| formula | system | theory | remark | result |
|---|---|---|---|---|
| dissociation of adsorbed RhCl into adsorbed Rh and Cl on Rh(211) | - | harmonic transition-state theory on optB88-vdW//rev-vdW-DF2 | the same calculation in rev-vdW-DF2 missed its lab check on barriers | base-10 logarithm of the forward reaction rate constant in s⁻¹ at 200 °C 10.8; base-10 logarithm of the forward reaction rate constant in s⁻¹ at 300 °C 11.1; base-10 logarithm of the forward reaction rate constant in s⁻¹ at 400 °C 11.4; log10 k_b (s⁻¹ per site, unit coverages) at 300 °C 10.4 |
| reaction cyclo[CCHCHCHCHCH]* → cyclo[CCCHCHCHCH]* + H* on Si-terminated TiSi(210) (axes b < c < a) | - | harmonic transition-state theory on r2SCAN+rVV10//rev-vdW-DF2 | the same calculation in rev-vdW-DF2 missed its lab check on barriers | base-10 logarithm of the forward reaction rate constant in s⁻¹ at 200 °C 3.4; base-10 logarithm of the forward reaction rate constant in s⁻¹ at 300 °C 5.1; base-10 logarithm of the forward reaction rate constant in s⁻¹ at 400 °C 6.4; log10 k_b (s⁻¹ per site, unit coverages) at 300 °C 7.6 |
| elementary step CH3NH* → CH2NH* + H* at the Si/Ti-terminated (0001) surface of Ti5Si3 | - | harmonic transition-state theory on RPBE//rev-vdW-DF2 | its magnetic state may differ from rev-vdW-DF2's; the program warned about an electronic state | base-10 logarithm of the forward reaction rate constant in s⁻¹ at 200 °C 4.5; base-10 logarithm of the forward reaction rate constant in s⁻¹ at 300 °C 5.9; base-10 logarithm of the forward reaction rate constant in s⁻¹ at 400 °C 6.9; log10 k_b (s⁻¹ per site, unit coverages) at 300 °C -0.7 |
| cyclo[C(CHCH)CHCHCHCH]* → cyclo[C(CHCH)CCHCHCH]* + H* on Ir(211) | - | harmonic transition-state theory on r2SCAN+rVV10//rev-vdW-DF2 | the same calculation in rev-vdW-DF2 missed its lab check on barriers | base-10 logarithm of the forward reaction rate constant in s⁻¹ at 200 °C 7.0; base-10 logarithm of the forward reaction rate constant in s⁻¹ at 300 °C 8.1; base-10 logarithm of the forward reaction rate constant in s⁻¹ at 400 °C 8.9; log10 k_b (s⁻¹ per site, unit coverages) at 300 °C 2.8 |
| SiH2_ad → SiH_ad + H_ad on the (010) facet of ScSi terminated by both Sc and Si (axis lengths c < a < b) | - | harmonic transition-state theory on rev-vdW-DF2 | this method missed its lab check on barriers; the program warned about an electronic state; the barrier may be too low, as DFT didn't follow the whole path | base-10 logarithm of the forward reaction rate constant in s⁻¹ at 200 °C 11.2; base-10 logarithm of the forward reaction rate constant in s⁻¹ at 300 °C 11.6; base-10 logarithm of the forward reaction rate constant in s⁻¹ at 400 °C 11.8; log10 k_b (s⁻¹ per site, unit coverages) at 300 °C 7.4 |
| C2H2(a) → 2 CH(a) over Ru(0001) | - | harmonic transition-state theory on optB88-vdW//rev-vdW-DF2 | the same calculation in rev-vdW-DF2 missed its lab check on barriers | base-10 logarithm of the forward reaction rate constant in s⁻¹ at 200 °C 5.0; base-10 logarithm of the forward reaction rate constant in s⁻¹ at 300 °C 6.4; base-10 logarithm of the forward reaction rate constant in s⁻¹ at 400 °C 7.3; log10 k_b (s⁻¹ per site, unit coverages) at 300 °C 2.0; log10 of the reactive sticking coefficient at 300 °C 0.0 |
| F* + H2* → H* + HF* on Mo(321) | - | harmonic transition-state theory on RPBE//rev-vdW-DF2 | - | log10 of the forward rate coefficient in s⁻¹ per surface site at 200 °C, for unit coverages of the reactants -1.1; log10 of the forward rate coefficient in s⁻¹ per surface site at 300 °C, for unit coverages of the reactants 1.4; log10 of the forward rate coefficient in s⁻¹ per surface site at 400 °C, for unit coverages of the reactants 3.1; log10 k_b (s⁻¹ per site, unit coverages) at 300 °C 9.8 |
| the reaction TiCpNCl3* → TiCpNCl2* + Cl* on N/Ti-terminated TiN(100) | - | harmonic transition-state theory on rev-vdW-DF2 | this method missed its lab check on barriers | base-10 logarithm of the forward reaction rate constant in s⁻¹ at 200 °C 8.5; base-10 logarithm of the forward reaction rate constant in s⁻¹ at 300 °C 9.3; base-10 logarithm of the forward reaction rate constant in s⁻¹ at 400 °C 9.9; log10 k_b (s⁻¹ per site, unit coverages) at 300 °C 8.0 |
| decomposition of adsorbed SiIN(C(CH3)(NCH3))(CH3) to adsorbed N,N'-dimethylacetamidinate and adsorbed SiI over Si-terminated NiSi2(111) | Me-amd: N,N'-dimethylacetamidinate | harmonic transition-state theory on r2SCAN+rVV10//rev-vdW-DF2 | the same calculation in rev-vdW-DF2 missed its lab check on barriers; a lower path, on which other bonds change too, may exist | base-10 logarithm of the forward reaction rate constant in s⁻¹ at 200 °C 2.8; base-10 logarithm of the forward reaction rate constant in s⁻¹ at 300 °C 4.6; base-10 logarithm of the forward reaction rate constant in s⁻¹ at 400 °C 5.9; log10 k_b (s⁻¹ per site, unit coverages) at 300 °C 4.8 |
| splitting of surface-bound SiHCl3 into adsorbed SiCl3 and one hydrogen adatom on the silicon-terminated (111) face of CoSi2 precovered with 9.0 chlorine atoms per square nanometer | simulation cell of 1.12 nm² in the surface plane | harmonic transition-state theory on optB88-vdW//rev-vdW-DF2 | the same calculation in rev-vdW-DF2 missed its lab check on clean surfaces' barriers; the surface itself rearranges; the barrier may be too high, as the path starts above the reactants' lowest state; the layer rearranges into a higher form than its reference, and a lower one may exist; may include a further rebuilding of the surface; may be too fast, as any rise to the separated fragments isn't counted | base-10 logarithm of the forward reaction rate constant in s⁻¹ at 200 °C -17.1; base-10 logarithm of the forward reaction rate constant in s⁻¹ at 300 °C -12.2; base-10 logarithm of the forward reaction rate constant in s⁻¹ at 400 °C -8.7 |
| reaction Al(C2H5)(dmap)* → Al(dmap)* + C2H5* on Al-terminated θ-CuAl2(001) | dmap: 1-dimethylamino-2-propoxide | harmonic transition-state theory on r2SCAN+rVV10//rev-vdW-DF2 | the same calculation in rev-vdW-DF2 missed its lab check on barriers | base-10 logarithm of the forward reaction rate constant in s⁻¹ at 200 °C 7.2; base-10 logarithm of the forward reaction rate constant in s⁻¹ at 300 °C 8.0; base-10 logarithm of the forward reaction rate constant in s⁻¹ at 400 °C 8.7; log10 k_b (s⁻¹ per site, unit coverages) at 300 °C 9.5 |
| reaction WO(Cp)* → W(Cp)* + O* on W(110) | - | harmonic transition-state theory on optB88-vdW//rev-vdW-DF2 | the same calculation in rev-vdW-DF2 missed its lab check on barriers; the barrier may be too low, as DFT didn't follow the whole path | base-10 logarithm of the forward reaction rate constant in s⁻¹ at 200 °C 4.4; base-10 logarithm of the forward reaction rate constant in s⁻¹ at 300 °C 5.9; base-10 logarithm of the forward reaction rate constant in s⁻¹ at 400 °C 7.0; log10 k_b (s⁻¹ per site, unit coverages) at 300 °C 4.3 |
| the reaction Ta(CH3)(NH2)Cl2* + H* → Ta(NH2)Cl2* + CH4* on N-terminated ε-TaN(10-11) | - | harmonic transition-state theory on r2SCAN+rVV10//rev-vdW-DF2 | the same calculation in rev-vdW-DF2 missed its lab check on barriers; a lower path, on which other bonds change too, may exist; a much lower path may exist | log10 of the forward rate coefficient in s⁻¹ per surface site at 200 °C, for unit coverages of the reactants -6.3; log10 of the forward rate coefficient in s⁻¹ per surface site at 300 °C, for unit coverages of the reactants -2.7; log10 of the forward rate coefficient in s⁻¹ per surface site at 400 °C, for unit coverages of the reactants -0.3; log10 k_b (s⁻¹ per site, unit coverages) at 300 °C 0.7 |
| elementary step PH2* → PH* + H* at the Al/Co-terminated (110) surface of CoAl | - | harmonic transition-state theory on optB88-vdW//rev-vdW-DF2 | the same calculation in rev-vdW-DF2 missed its lab check on barriers | base-10 logarithm of the forward reaction rate constant in s⁻¹ at 200 °C 10.9; base-10 logarithm of the forward reaction rate constant in s⁻¹ at 300 °C 11.3; base-10 logarithm of the forward reaction rate constant in s⁻¹ at 400 °C 11.6; log10 k_b (s⁻¹ per site, unit coverages) at 300 °C 8.0 |
| the reaction TaHCp2* → TaCp2* + H* on Si-terminated TaSi2(10-12) | - | harmonic transition-state theory on optB88-vdW//rev-vdW-DF2 | the same calculation in rev-vdW-DF2 missed its lab check on barriers; the barrier may be too low, as DFT didn't follow the whole path; the barrier may be far too high, as the path may not begin at the reactant's lowest pose | base-10 logarithm of the forward reaction rate constant in s⁻¹ at 200 °C 2.5; base-10 logarithm of the forward reaction rate constant in s⁻¹ at 300 °C 4.2; base-10 logarithm of the forward reaction rate constant in s⁻¹ at 400 °C 5.5; log10 k_b (s⁻¹ per site, unit coverages) at 300 °C 5.7 |
| surface reaction Al(CH2CHCH2)(C2H5)_ads → Al(CH2CHCH2)_ads + C2H5_ads at the Al/Ni-terminated (110) surface of NiAl | - | harmonic transition-state theory on r2SCAN+rVV10//rev-vdW-DF2 | the same calculation in rev-vdW-DF2 missed its lab check on barriers | base-10 logarithm of the forward reaction rate constant in s⁻¹ at 200 °C 3.5; base-10 logarithm of the forward reaction rate constant in s⁻¹ at 300 °C 5.2; base-10 logarithm of the forward reaction rate constant in s⁻¹ at 400 °C 6.3; log10 k_b (s⁻¹ per site, unit coverages) at 300 °C 9.3 |
| the reaction Mo(NH3)(Cp)* → Mo(NH2)(Cp)* + H* on Mo/N-terminated β-Mo2N(001) | - | harmonic transition-state theory on rev-vdW-DF2 | this method missed its lab check on barriers | base-10 logarithm of the forward reaction rate constant in s⁻¹ at 200 °C 12.1; base-10 logarithm of the forward reaction rate constant in s⁻¹ at 300 °C 12.2; base-10 logarithm of the forward reaction rate constant in s⁻¹ at 400 °C 12.2; log10 k_b (s⁻¹ per site, unit coverages) at 300 °C -0.8 |
| bond scission in HCHO* yielding CH2* + O* on hexagonal MoSi2(10-11) terminated by Si atoms | - | harmonic transition-state theory on RPBE//rev-vdW-DF2 | - | base-10 logarithm of the forward reaction rate constant in s⁻¹ at 200 °C 0.9; base-10 logarithm of the forward reaction rate constant in s⁻¹ at 300 °C 3.0; base-10 logarithm of the forward reaction rate constant in s⁻¹ at 400 °C 4.5; log10 k_b (s⁻¹ per site, unit coverages) at 300 °C -6.0; log10 of the reactive sticking coefficient at 300 °C -3.1 |
| N,N'-dimethylacetamidinate transfer from adsorbed Al(CH3CH(CH2)CH3)(Me-amd) to the Al/Ir-terminated IrAl(110) surface leaving adsorbed Al(CH3CH(CH2)CH3) | Me-amd: N,N'-dimethylacetamidinate | harmonic transition-state theory on RPBE//rev-vdW-DF2 | - | base-10 logarithm of the forward reaction rate constant in s⁻¹ at 200 °C 4.7; base-10 logarithm of the forward reaction rate constant in s⁻¹ at 300 °C 6.0; base-10 logarithm of the forward reaction rate constant in s⁻¹ at 400 °C 7.0; log10 k_b (s⁻¹ per site, unit coverages) at 300 °C 5.7 |
| CH2CHCH2O* + O* → CHCHCH2O* + OH* step on the (0001) surface of Co | - | harmonic transition-state theory on rev-vdW-DF2 | this method missed its lab check on barriers | log10 of the forward rate coefficient in s⁻¹ per surface site at 200 °C, for unit coverages of the reactants 1.4; log10 of the forward rate coefficient in s⁻¹ per surface site at 300 °C, for unit coverages of the reactants 3.5; log10 of the forward rate coefficient in s⁻¹ per surface site at 400 °C, for unit coverages of the reactants 4.9; log10 k_b (s⁻¹ per site, unit coverages) at 300 °C 6.1 |
| the reaction CH3CCH* → CH2CCH* + H* on Al-terminated RuAl(100) | - | harmonic transition-state theory on rev-vdW-DF2 | this method missed its lab check on barriers; the program warned about an electronic state | base-10 logarithm of the forward reaction rate constant in s⁻¹ at 200 °C -1.3; base-10 logarithm of the forward reaction rate constant in s⁻¹ at 300 °C 1.1; base-10 logarithm of the forward reaction rate constant in s⁻¹ at 400 °C 2.8 |
| reaction Pt(CH2)(CH3)(cod)* → Pt(CH3)(cod)* + CH2* on Si-terminated PtSi(011) (axes b < a < c) | cod: 1,5-cyclooctadiene | harmonic transition-state theory on r2SCAN+rVV10//rev-vdW-DF2 | the same calculation in rev-vdW-DF2 missed its lab check on barriers | base-10 logarithm of the forward reaction rate constant in s⁻¹ at 200 °C 1.6; base-10 logarithm of the forward reaction rate constant in s⁻¹ at 300 °C 3.6; base-10 logarithm of the forward reaction rate constant in s⁻¹ at 400 °C 5.1; log10 k_b (s⁻¹ per site, unit coverages) at 300 °C 6.2 |
| the reaction SiO* → O* + Si* on Al-terminated Al3Ta(110) | - | harmonic transition-state theory on RPBE//rev-vdW-DF2 | - | base-10 logarithm of the forward reaction rate constant in s⁻¹ at 200 °C 11.9; base-10 logarithm of the forward reaction rate constant in s⁻¹ at 300 °C 12.0; base-10 logarithm of the forward reaction rate constant in s⁻¹ at 400 °C 12.1; log10 k_b (s⁻¹ per site, unit coverages) at 300 °C 9.3; log10 of the reactive sticking coefficient at 300 °C 0.0 |
| reaction Ti(N(CH3)2)4* → Ti(CH3NCH2)(N(CH3)2)3* + H* on Si-terminated C54-TiSi2(111) precovered with 17.6 Ti per nm² | simulation cell of 1.82 nm² in the surface plane | harmonic transition-state theory on r2SCAN+rVV10//rev-vdW-DF2 | the same calculation in rev-vdW-DF2 missed its lab check on clean surfaces' barriers; the program warned about an electronic state; the barrier may be too high, as the path starts above the reactants' lowest state; may be too fast, as any rise to the separated fragments isn't counted | base-10 logarithm of the forward reaction rate constant in s⁻¹ at 200 °C 9.2; base-10 logarithm of the forward reaction rate constant in s⁻¹ at 300 °C 9.7; base-10 logarithm of the forward reaction rate constant in s⁻¹ at 400 °C 10.0 |